Simulation summary

Within r²SCAN, Ca₂AuZn₃ [Cm] is found to have an elastic constant (C44) of 22.9 GPa, an elastic constant (C55) of 22.6 GPa, an elastic constant (C66) of 22.4 GPa, an elastic constant (C15) of -0.9 GPa, an elastic constant (C25) of 11.2 GPa and an elastic constant (C35) of -1.3 GPa.